Compound, Case, Method, Remark, net growth per cycle of nickel at a deposition temperature of 200 °C [atoms/nm²], net growth per cycle of nickel at a deposition temperature of 300 °C [atoms/nm²], net growth per cycle of nickel at a deposition temperature of 400 °C [atoms/nm²]
Ni grown by thermal ALD on Ni(111) with the Ni(Me-amd)2/O₂/H₂ sequence, "doses: 10 Pa for 2 s then 100 Pa for 10 s then 100 Pa for 10 s, with 5 s purges, Me-amd: N,N'-dimethylacetamidinate", a mean-field microkinetic model on optB88-vdW//rev-vdW-DF2 (worse than guessing on published processes), "this model missed its lab check; the model has no sink for the precursor's carbon, so any that stays limits growth; self-limited growth", 0.88, 1.5, 2.4